Computed values

Calculations on the vacancy-Si pair (Va_O–Si_Hf) in m-hafnium oxide (charge -1, spin 1/2, on the O site with 3 Hf at a mean 2.08 Å, about C1 symmetry, nucleus: Hf with 7 O at 2.03 to 2.25 Å, 3.41 Å from the atom with the most spin) with HSE06 (remark: the isotropic part lacks core polarization) yield an A_iso(¹⁷⁷Hf) of 17.4 MHz and a ¹⁷⁷Hf anisotropic hyperfine parameter b (A∥ = a + 2b) of 0.85 MHz.